With DFT (PBE), we obtain for V_Nb⁰ in Hf2TaNbN4 [P3m1, no. 156] (supercell size: 32 atoms) a mean outward displacement of first-shell atoms from the defect site of 0.069 Å and a maximum displacement of a host atom from its unrelaxed position of 0.093 Å.
Calculations on Co_Mn⁰ in MnCoSb6 [C2/m, no. 12] (supercell size: 32 atoms) with DFT (PBEsol) yield a mean outward displacement of first-shell atoms from the defect site of -0.046 Å and a maximum displacement of a host atom from its unrelaxed position of 0.054 Å.
With PBE+D3(BJ), we obtain for V_Hf⁰ (site 1 of 2) in Hf3Zr2Se10 [P-3m1, no. 164] (supercell size: 45 atoms) a mean outward displacement of first-shell atoms from the defect site of -0.106 Å and a maximum displacement of a host atom from its unrelaxed position of 0.144 Å.
With DFT (PBE), we obtain for V_Li⁰ in LiPt6Pd [P4/mmm, no. 123] (supercell size: 32 atoms) a mean outward displacement of first-shell atoms from the defect site of -0.025 Å and a maximum displacement of a host atom from its unrelaxed position of 0.026 Å.
With DFT (PBE), we obtain for V_Nb⁰ (site 1 of 3) in TaNb5N6 [Pmm2, no. 25] (supercell size: 24 atoms) a mean outward displacement of first-shell atoms from the defect site of 0.088 Å and a maximum displacement of a host atom from its unrelaxed position of 0.117 Å.
With DFT (PBEsol), we obtain for Ga_Al⁰ in Al2GaP2As [Imm2, no. 44] (supercell size: 30 atoms) a mean outward displacement of first-shell atoms from the defect site of -0.004 Å and a maximum displacement of a host atom from its unrelaxed position of 0.007 Å.
Calculations on V_P⁰ (next to 2 Al and 2 In) in In2AlP2Sb [Imm2, no. 44] (supercell size: 30 atoms) with r2SCAN meta-GGA yield a mean outward displacement of first-shell atoms from the defect site of -0.271 Å and a maximum displacement of a host atom from its unrelaxed position of 0.646 Å.
With DFT (PBEsol), we obtain for V_O⁰ (site 2 of 8) in ZrTi3O8 [Cm, no. 8] (supercell size: 36 atoms) a mean outward displacement of first-shell atoms from the defect site of 0.036 Å and a maximum displacement of a host atom from its unrelaxed position of 0.272 Å.
Calculations on V_Se⁰ (next to 4 Cd) in Cd3ZnS2Se2 [P3m1, no. 156] (supercell size: 32 atoms) with r2SCAN meta-GGA yield a mean outward displacement of first-shell atoms from the defect site of -0.248 Å and a maximum displacement of a host atom from its unrelaxed position of 0.583 Å.
Calculations on P_B⁰ in B4SbP3 [P-43m, no. 215] (supercell size: 32 atoms) with DFT (PBE) yield a mean outward displacement of first-shell atoms from the defect site of 0.262 Å and a maximum displacement of a host atom from its unrelaxed position of 0.308 Å.
With DFT (PBEsol), we obtain for V_O⁰ (next to 4 Ni and 2 Zn) in ZnNi3O4 [R-3m, no. 166] (supercell size: 32 atoms) a mean outward displacement of first-shell atoms from the defect site of -0.129 Å and a maximum displacement of a host atom from its unrelaxed position of 0.232 Å.
With DFT (PBEsol), we obtain for In_Ga⁰ in InGa2AlP4 [P-4m2, no. 115] (supercell size: 32 atoms) a mean outward displacement of first-shell atoms from the defect site of 0.133 Å and a maximum displacement of a host atom from its unrelaxed position of 0.135 Å.
Calculations on Sn_Si⁰ in SnSi2Ge3 [I-4m2, no. 119] ((001)-oriented, in-plane biaxial strain of +1%, supercell size 54 atoms) with DFT (PBEsol) yield a mean outward displacement of first-shell atoms from the defect site of 0.163 Å and a maximum displacement of a host atom from its unrelaxed position of 0.183 Å.
Calculations on a neutral Mo vacancy (site 4 of 4) in Mo4SSe7 [P3m1] (36-atom cell) with r2SCAN+D3(BJ) yield a mean outward displacement of first-shell atoms from the defect site of 0.086 Å and a maximum displacement of a host atom from its unrelaxed position of 0.237 Å.
Calculations on V_Si⁰ (site 1 of 2) in GeSi3O8 [P-4, no. 81] (supercell size: 24 atoms) with DFT (PBEsol) yield a mean outward displacement of first-shell atoms from the defect site of -0.190 Å and a maximum displacement of a host atom from its unrelaxed position of 0.547 Å.
Calculations on In_Al⁰ in Cu2InAlO4 [P-3m1, no. 164] (supercell size: 32 atoms) with DFT (PBEsol) yield a mean outward displacement of first-shell atoms from the defect site of 0.154 Å and a maximum displacement of a host atom from its unrelaxed position of 0.159 Å.